r2SCAN run on a-InGaZnO (In:Ga:Zn = 2:1:3), H atom (neighbours Ga at 1.57 Å (which has 3 O), Zn at 1.99 Å (4 O); nearest O at 2.41 and 2.82 Å) at an O vacancy holding one H (charge +1; as H on metal; the missing O was bonded to 1 Ga and 2 Zn; nearest metals Ga at 1.8 Å, Zn at 1.9 Å, Zn at 2.1 Å, Zn at 2.9 Å and Ga at 3.3 Å) (remark: such values missed their lab check, which had only other elements; a learned potential made the glass) finished: ²H C_Q = 0.087 MHz, EFG asymmetry parameter η = 0.09
HSE06 on r²SCAN geometries run on Ge [Fd-3m], Ti on Ge's site at the perfect screw dislocation, Burgers vector 1/2⟨110⟩, line along ⟨110⟩, core structure: glide set, reconstructed with a double period, one defect per 16.1 Å of line (remark: not checked against measurements; an electronic state is unsure) finished: most stable charge state at the dislocation core with the Fermi level 48% of the way up the gap = -1 e, equilibrium charge state q in the bulk for E_F = E_VBM + 48% of E_g = 0.00 e, charge transition level ε(0/-1) in the bulk, relative to the VBM = 0.38 eV
LAK on r²SCAN+rVV10 geometries run on Te-site-doped 2H-MoTe2 (P63/mmc) with an atomic ratio Br/(Te + Br) of 1.56% (4.1×10²⁰ cm⁻³), bulk layered crystal, periodic array of neutral dopants, at the undoped r2SCAN+rVV10 lattice, site symmetry 3m, no spin-orbit coupling (remark: not checked against measurements; another form is close in energy, and other methods may prefer it) finished: impurity scattering potential for electrons (rms matrix element times cell volume) at q = 0.89 Å⁻¹ and 0.05 eV from the conduction band edge = 42 eV Å³
r2SCAN run on 3C-SiC [F-43m], interstitial P, charge +1 finished: P self-force constant along the softest principal axis = 14.7 eV/Å², P self-force constant in the principal direction of intermediate stiffness = 24.7 eV/Å², P self-force constant along the stiffest principal axis = 27.7 eV/Å²
PBEsol run on Ta [Im-3m], randomly distributed Ni_Ta substitutional defects, 3.0 per 100 lattice sites finished: closest Ni···Ni contact = 2.87 Å, smallest separation between any nickel atom and its nearest tantalum neighbour = 2.72 Å, closest Ta···Ta contact = 2.75 Å
r2SCAN run on MgZn3Se4 [P-43m], substitutional Ta impurity at the Zn site, an ordered alloy (remark: the spin is unsure) finished: number of singly occupied orbitals in the +3 charge state = 0.0, number of singly occupied orbitals in the +2 charge state = 1, number of singly occupied orbitals in the +1 charge state = 2, local magnetic moment on the Ta atom in charge state +2, within its PAW sphere = 0.68 Bohr magnetons, local magnetic moment on the Ta atom in charge state +1, within its PAW sphere = 1.32 Bohr magnetons
r2SCAN run on amorphous InZnO_x (In/Zn = 1/2), O atom (bonded to 2 In and 2 Zn; 2.73 Å from the defect) at an O vacancy with one H 2.5 Å away (charge -1; as H on metal; the missing O was bonded to 1 In and 3 Zn; the metals nearest to the vacant site are In at 1.6 Å, Zn at 1.8 Å, Zn at 1.8 Å, Zn at 2.1 Å and In at 3.4 Å) (remark: such values missed their lab check; a learned potential made the glass; it may ionize in a larger cell; metals trap two of the electrons, and in HSE06 such forms are almost never as stable as charge +1) finished: oxygen-17 quadrupolar coupling C_Q = 1.93 MHz, EFG asymmetry parameter η = 0.75
RPBE on r²SCAN geometries run on a-InGaZnO4 dosed with 6.0 HCl per nm², starting from the bare surface, recoil ejection of Cl from the surface, kick along the outward normal to the Cl atom, which has 1 Cl-Zn bond to the surface and lies 0.59 Å below the highest atom, 1.16 nm² cell at 0 K (remark: not checked against measurements; a learned potential made the glass) finished: neutral Cl removal energy at frozen geometry = 4.15 eV